HSE06 gives Nb<sub>3</sub>Zr<sub>2</sub>W<sub>3</sub> in Immm, orthorhombic (+3.6% shear deformation between [100] and [001]) a computed band gap of 0.0 eV.

HSE06+D3(BJ) gives Ti<sub>3</sub>S<sub>4</sub>SeTe in P3m1, trigonal (pressurized to 4 GPa) a computed band gap of 0.0 eV.

HSE06 gives K<sub>2</sub>NaBi in P6<sub>3</sub>/mmc, hexagonal a formation energy of -0.5 eV/atom.

r2SCAN predicts that Fe7Al in Fm-3m has a density of 7.143 g/cm³, a mean distance to the nearest neighbour of 2.580 Å, a lattice constant a of 7.297 Å and a mean distance from the Fe site to its 12 nearest neighbours of 2.580 Å.

HSE06+D3 gives PNO<sub>2</sub>F<sub>6</sub> in C2/m, monoclinic (pressurized to 2 GPa) a volume of 11 Å³/atom.

PET-OMat-S (machine-learned potential) gives CoZn8 in P-62m a bulk modulus of 76 GPa.

PBEsol predicts that CdHg3Zn3Te7 in R3m (+2.4% biaxial strain in the (0001) plane) has a computed band gap of 0.0 eV.

revTPSS predicts that Pb<sub>4</sub>CdS<sub>3</sub>Se<sub>2</sub> in I4mm, tetragonal (remark: doubtful: it includes the strain energy of another functional's geometry) has a formation energy of -0.5 eV/atom.

r2SCAN predicts that TaW<sub>7</sub> in C2/m, monoclinic (uniaxial [100] strain of -0.8%) has a density of states within about 0.2 eV of the Fermi level of 0.346 states/eV per atom, an energy relative to the unstrained cell of 1.243 meV/atom and a uniaxial stress, positive in tension of -2.964 GPa.

PBEsol gives Fe3N2 in R-3c (spins parallel) a volume of 8 Å³/atom.

HSEsol predicts that Ti<sub>3</sub>MoRu<sub>3</sub>Co in P4mm, tetragonal (+3% isotropic strain within the (100) plane) has a computed band gap of 0.0 eV.

vdW-DF predicts that CsSnH in P2<sub>1</sub>/m, monoclinic has a volume of 37 Å³/atom.

HSE06 predicts that ZnVO<sub>3</sub> in R-3, rhombohedral has a largest spin moment on one atom of 1.740 μB.

MACE-MPA-0 (machine-learned potential) gives In2Zr2Se3S3 in Pm a lowest optical phonon at the zone centre (negative if imaginary) of 28.42 cm⁻¹.

HSE06 predicts that CrNiCo<sub>4</sub>Al<sub>2</sub> in R-3m, rhombohedral (remark: doubtful) has a formation energy of -0.2 eV/atom.

HSE06 predicts that MnTaNb in P3m1, trigonal has a computed band gap of 0.0 eV.

HSE06 predicts that ordered Rb<sub>0.5</sub>Li<sub>0.5</sub>HBrCl in C2, monoclinic has a mean electron effective mass of 0.44 m_e.

r2SCAN predicts that KBiSn<sub>2</sub>O<sub>6</sub> in R3, rhombohedral has a volume of 14 Å³/atom.

HSE06 gives Ti<sub>4</sub>MnCu in P4/mmm, tetragonal a computed band gap of 0.0 eV.

HSE06 gives Li<sub>2</sub>Ba<sub>2</sub>AsBi in P-6m2, hexagonal a computed band gap of 1.2 eV.

r2SCAN predicts that Li<sub>2</sub>ZrF<sub>6</sub> in P-31m, trigonal has a computed smallest direct gap of 7.574 eV.

MACE-MPA-0 (machine-learned potential) gives Rb2LiInH6 in Fm-3m a volume of 15 Å³/atom.

rVV10 gives ordered Hf<sub>0.5</sub>Ti<sub>0.5</sub>Se<sub>2</sub> in C2, monoclinic an energy relative to the C2/m order of -0.663 meV/atom.

GLLB-SC predicts that α-CF<sub>4</sub> in C2/c, monoclinic (pressurized to 1 GPa) has a mean electron effective mass of 0.75 m_e.